First-principles data

SrCdCu4O6 [No. 25] / HSE (remark: doubtful: the cell and its end members may not have kept one structure) / formation energy referenced to the Pmmn phases of SrCu2O3 and CdCu2O3: 7.105 meV/atom